Computed values

compound; space group; system; functional; remark; result
amorphous In-Ga-Zn-O (In:Ga:Zn = 10:1:1); -; "In atom (bonded to 7 O; to 6 O without the defect; 3.81 Å from the defect) at an O vacancy (charge 0; the missing O was bonded to 3 In; nearest metals In at 1.9 Å, In at 2.0 Å, In at 2.3 Å, In at 3.5 Å and In at 3.8 Å)"; HSE06 on r2SCAN geometries; "such values missed their lab check, which had only other elements; a learned potential made the glass; it may ionize in a larger cell; the sign means little, as η is near 1"; quadrupole coupling C_Q of ¹¹⁵In 152 MHz
loss of one H atom from adsorbed CH₂CHCHC to the Ir(211) surface, leaving CHCHCHC* and H*; -; -; rev-vdW-DF2; this method missed its lab check; activation barrier from the adsorbed reactant 0.46 eV
GaInO₄Zn; P2/m, no. 10; H interstitial neighboring a native O interstitial, with its cations ordered, in its lowest form at each charge; DD-r2SCAN; "the pair may not be bound; not checked against measurements"; "relaxation volume (charge +2, Fermi level at the valence band top) 21.2 Å³; relaxation volume (charge +2, Fermi level at the conduction band bottom) 28.6 Å³"
bare tungsten(110); -; "reaction [C4H7O]* + Mo(CO)6 → [C4H7O]Mo(CO)5* + CO at a full inhibitor layer of butanal (bound by butanal → C4H7O* + ½ H2; 4.0 per nm²), 1.48 nm² cell, gas at 10 Pa"; transition-state theory on rev-vdW-DF2//r2SCAN+rVV10; "not checked against measurements; from a constrained structure, not a true saddle; with estimated vibrations"; log10 of the rate constant of the reaction from the adsorbed state in s⁻¹ (250 °C) -8.5